## NaCl-type PuS, P atom occupying a S lattice site (P(S)), 1 in 16
DFT (r2SCAN) results
density of states within about 0.4 eV of the Fermi level: 1.173 states/eV per atom
spin polarisation near the Fermi level: 78.12 %
net spin moment of the cell: 90 μB
largest spin moment on one atom: 5.045 μB

## tetragonal La2Ni4SbAs3 (space group P-4m2), Si atom occupying a Sb lattice site (Si(Sb)), 1 in 4
DFT (PBEsol) results
density of states within about 0.4 eV of the Fermi level: 0.537 states/eV per atom

## rhombohedral Sc-Rh-Ga compound Sc3Rh4Ga (space group R-3m), Cd atom occupying a Ga lattice site (Cd(Ga)), 1 in 4
r2SCAN+rVV10 results
density of states within about 0.4 eV of the Fermi level: 0.280 states/eV per atom

## tetragonal Mg-Rh-Ni compound MgRh2Ni (space group I-4m2), neutral Mg on the Ni site (Mg(Ni)), 32-atom cell
DFT (PBEsol) results
density of states within about 0.4 eV of the Fermi level: 1.054 states/eV per atom

## cubic Nb-Rh compound Nb3Rh (space group Pm-3n), Au atom occupying a Rh lattice site (Au(Rh)), 25% Au
DFT (r2SCAN) results
density of states within about 0.4 eV of the Fermi level: 0.949 states/eV per atom

## hexagonal Ta-Ti-Pt-Al compound TaTiPtAl3 (space group P63mc)
hybrid DFT (HSE06) results
density of states within about 0.4 eV of the Fermi level: 0.496 states/eV per atom

## orthorhombic ruthenium cobalt silicide RuCo3Si8 (space group Fmmm)
DFT (r2SCAN) results
density of states within about 0.4 eV of the Fermi level: 0.410 states/eV per atom

## tetragonal Mn-Al compound MnAl3 (space group I4/mmm), Pb atom occupying an Al lattice site (Pb(Al)) (site 1 of 2), 1 in 27
hybrid DFT (HSE06) results
density of states within about 0.4 eV of the Fermi level: 0.338 states/eV per atom
spin polarisation near the Fermi level: -1.34 %
net spin moment of the cell: 27.84 μB
largest spin moment on one atom: 3.619 μB

## monoclinic tungsten arsenide WAs2 (space group C2/m), Pt atom occupying a W lattice site (Pt(W)), 1 in 12
DFT (PBEsol) results
density of states within about 0.4 eV of the Fermi level: 0.404 states/eV per atom

## cubic Co-Sn compound Co3Sn7 (space group Im-3m), neutral Sn vacancy (V(Sn)) (7-fold site), 40-atom cell
AM05 results
density of states within about 0.4 eV of the Fermi level: 0.477 states/eV per atom

## trigonal zirconium ruthenium telluride Zr6RuTe2 (space group P31m), Br atom occupying a Te lattice site (Br(Te)), 1 in 6
DFT-LDA results
density of states within about 0.4 eV of the Fermi level: 0.855 states/eV per atom

## Y2Pd4Ga3Ge (space group P-4m2), neutral Pd vacancy (site 3 of 3), 30-atom cell
BEEF-vdW results
density of states within about 0.4 eV of the Fermi level: 0.543 states/eV per atom

## ZrIn6 (space group Fm-3m), neutral In-on-Zr antisite, 28-atom cell
DFT-LDA results
density of states within about 0.4 eV of the Fermi level: 0.484 states/eV per atom

## Zr2ZnN (space group R-3m)
r2SCAN-L results
density of states within about 0.4 eV of the Fermi level: 0.474 states/eV per atom

## trigonal BaYP2O8 (space group P-3m1)
DFT (r2SCAN) results
density of states within about 0.4 eV of the Fermi level: 0.766 states/eV per atom

## HfZrAl4 (space group F-43m), W substituting for Zr, 1 in 4
rMGGAC results
density of states within about 0.4 eV of the Fermi level: 0.381 states/eV per atom

## rhombohedral magnesium titanium aluminum sulfide Mg2Ti3AlS8 (space group R-3m), neutral Al on the Ti site (Al(Ti)), 28-atom cell
OFR2 results
density of states within about 0.4 eV of the Fermi level: 0.376 states/eV per atom
spin polarisation near the Fermi level: 88.09 %
net spin moment of the cell: 5 μB
largest spin moment on one atom: 0.842 μB

## hexagonal tin cobalt germanide SnCo3Ge2 (space group P6/mmm)
DFT-LDA results
density of states within about 0.4 eV of the Fermi level: 0.554 states/eV per atom

## tetragonal tantalum nickel aluminum germanide TaNi2AlGe2 (space group I4mm)
SCAN results
density of states within about 0.4 eV of the Fermi level: 0.380 states/eV per atom

## tetragonal Mo-Pt-Ni-Cu compound Mo9PtNiCu (space group P4mm)
DFT (PBEsol) results
density of states within about 0.4 eV of the Fermi level: 0.764 states/eV per atom

## orthorhombic Sc-In-Al compound Sc5In2Al (space group Fmmm)
DFT (r2SCAN) results
density of states within about 0.4 eV of the Fermi level: 1.083 states/eV per atom

## monoclinic barium tin zinc antimonide BaSnZnSb2 (space group Cc)
DFT (PBEsol) results
density of states within about 0.4 eV of the Fermi level: 0.203 states/eV per atom

## monoclinic scandium oxide Sc6O5 (space group C2/m), neutral O vacancy (V(O)) (site 2 of 3), 33-atom cell
hybrid DFT (HSE06) results
density of states within about 0.4 eV of the Fermi level: 0.405 states/eV per atom

## cubic barium tantalum niobium oxide Ba2TaNbO6 (space group Fm-3m)
hybrid DFT (HSE06) results
density of states within about 0.4 eV of the Fermi level: 0.231 states/eV per atom